Computed values

formula, symmetry, functional, remark, result
Hf₆Nb₂VIn₃, "Cmmm, no. 65", r2SCAN, doubtful, Voigt–Reuss–Hill shear modulus 48.86 GPa; Hill-averaged Young's modulus 128.6 GPa; maximum local spin moment 2.264 μ_B; Hill-averaged Poisson ratio 0.316; longitudinal wave velocity of the polycrystalline aggregate 4.047 km/s; S-wave velocity of the polycrystalline material 2.100 km/s
AgSbS, Pnma, PET-OMat-S (machine-learned potential), -, Voigt–Reuss–Hill shear modulus 10.99 GPa; Hill-averaged Young's modulus 30.15 GPa; Hill-averaged Poisson ratio 0.372; longitudinal wave velocity of the polycrystalline aggregate 3.205 km/s; S-wave velocity of the polycrystalline material 1.446 km/s; Debye temperature from elastic wave velocities 160.7 K